Simulation summary

We ran one-shot HSE06 on r²SCAN+rVV10 orbitals and geometries on an m-ZrO₂ (001) slab in vacuum (P21/c, 4 cation layers) (in-plane lattice relaxed, with areas as cut, bare) (remark: not checked against measurements; the film left that phase as it relaxed, and what it became depends on the search; the k-mesh can miss a band edge) and found that its ionization energy averaged over both surfaces is 9.14 eV, its EA (average of both surfaces) is 3.18 eV and its calculated Eg (counting any surface states) is 5.97 eV.